Computed values

Task: estimate the transition-state theory on ωB97M-V//r2SCAN+rVV10 result for the reaction Mo(PhEt)(PhEt·H)* + H2 → MoH(PhEt)* + PhEt·H2 on amorphous SiO2 with 4.1 OH per nm², carrying the product of O-H* + Mo(PhEt)2 → O-Mo(PhEt)(PhEt·H)* (surface cell area 1.45 nm², p = 10 Pa) (remark: not checked against measurements; a lower path may exist; one patch of a glass that a learned potential made; the precursor's own reaction is doubtful; the slab has a lower form; with estimated vibrations).
Answer: Arrhenius activation energy of the reaction from the adsorbed state at 250 °C 1.03 eV, log10 of the first-order rate constant for reaction of the adsorbed species, in s⁻¹, at 250 °C 1.3, log10(k_rev/s⁻¹) at 250 °C 9.7 and log10 of the reaction probability at 250 °C -13.1

Task: estimate the transition-state theory on r2SCAN+rVV10 result for the reaction Ru(EtCp)(dmpd) → C14H19Ru* + H* (by C-H scission; Ru(EtCp)(dmpd) = (2,4-dimethylpentadienyl)(ethylcyclopentadienyl)ruthenium) at a full inhibitor layer of pyridine (bound by pyridine → pyridine*; 2.5 per nm²), less one molecule per cell, on bare ruthenium(0001) (surface cell area 1.57 nm², p = 10 Pa) (remark: not checked against measurements; an unconfirmed saddle; with estimated vibrations).
Answer: Arrhenius activation energy of the reaction from the adsorbed state at 250 °C 0.24 eV, log10 of the forward prefactor in s⁻¹ at 250 °C, with the adsorbed state as the initial state 13.1, log10 of the first-order rate constant for reaction of the adsorbed species, in s⁻¹, at 250 °C 10.8, log10(k_rev/s⁻¹) at 250 °C 5.9 and log10 of the reaction probability at 250 °C 0.0

Task: estimate the transition-state theory on HSE06-D3(BJ)//r2SCAN+rVV10 result for the reaction F* + BuSH → SBu* + HF (BuSH = butanethiol) on amorphous HfO2 with 6.7 F per nm² (1.19 nm² cell, gas at 10 Pa) (remark: r2SCAN+rVV10 missed its lab check on sticking probabilities; includes a rearrangement of the surface; one patch of a glass that a learned potential made; the slab has a lower form).
Answer: Arrhenius activation energy of the reaction from the adsorbed state at 250 °C 1.41 eV and log10 of the first-order rate constant for reaction of the adsorbed species, in s⁻¹, at 250 °C -0.9

Q: What does transition-state theory on optB88-vdW//r2SCAN+rVV10 give for the reaction Mo(PhEt)2 → C16H19Mo* + H* (by C-H scission; Mo(PhEt)2 = bis(ethylbenzene)molybdenum) at a full inhibitor layer of ethanol (bound by EtOH → C2H5O* + ½ H2; 6.7 per nm²) on bare tungsten(110) (surface cell area 1.48 nm², p = 10 Pa) (remark: not checked against measurements; an unconfirmed saddle; with estimated vibrations)?
A: The Arrhenius activation energy of the reaction from the adsorbed state at 250 °C is 2.30 eV, the log10 of the first-order rate constant for reaction of the adsorbed species, in s⁻¹, at 250 °C is -10.5, the log10(k_rev/s⁻¹) at 250 °C is 4.8 and the log10 of the reaction probability at 250 °C is -20.9.

Task: estimate the transition-state theory on rev-vdW-DF2//r2SCAN+rVV10 result for the reaction [C6H6N]* + Mo(NtBu)2(NMe2)2 → NMe2* + [C6H6N]Mo(NtBu)2(NMe2) (Mo(NtBu)2(NMe2)2 = bis(tert-butylimido)bis(dimethylamido)molybdenum) at a full inhibitor layer of aniline (bound by aniline + OH* → C6H6N* + H2O; 4.5 per nm²) on OH-terminated amorphous Al2O3 (7.2 OH nm⁻²) (surface cell area 1.11 nm², p = 10 Pa) (remark: not checked against measurements; a higher saddle may lie on the way; a surface atom is drawn up, over an unknown barrier; an inhibitor lifts off the surface, over an unknown barrier; crowded by its periodic images; from a constrained structure, not a true saddle; includes a rearrangement of the surface; one patch of a glass that a learned potential made; the slab has a lower form; the top may be a constrained point on the way into the layer; with estimated vibrations).
Answer: Arrhenius activation energy of the reaction from the adsorbed state at 250 °C 3.10 eV and log10 of the first-order rate constant for reaction of the adsorbed species, in s⁻¹, at 250 °C -19.8

Q: What does transition-state theory on ωB97M-V//r2SCAN+rVV10 give for the reaction Cl* + aniline → NHPh* + HCl on β-Si3N4(0001) slab with surface densities of 6.0 nm⁻² for Cl and 6.0 nm⁻² for NH (surface cell area 1.50 nm², p = 10 Pa) (remark: r2SCAN+rVV10 missed its lab check on sticking probabilities)?
A: The Arrhenius activation energy of the reaction from the adsorbed state at 250 °C is 1.76 eV, the log10 of the first-order rate constant for reaction of the adsorbed species, in s⁻¹, at 250 °C is -6.4, the log10(k_rev/s⁻¹) at 250 °C is -2.9 and the log10 of the reaction probability at 250 °C is -19.4.

Q: What does transition-state theory on optB88-vdW//r2SCAN+rVV10 give for the reaction Ru(C5H5)* + H2 → RuH(C5H5)* + H* (with that H on an atom that held the fragment) on TiN(111), with a full layer of O in the places of the next N, and H on one O in three, carrying the product of O-H* + RuCp2 → O-Ru(C5H5)* + CpH (0.93 nm² cell, gas at 10 Pa) (remark: not checked against measurements)?
A: The Arrhenius activation energy of the reaction from the adsorbed state at 250 °C is 0.75 eV, the log10 of the first-order rate constant for reaction of the adsorbed species, in s⁻¹, at 250 °C is 4.5 and the log10 of the gross forward rate per site in s⁻¹ at 250 °C, not corrected for the reverse reaction is -3.7.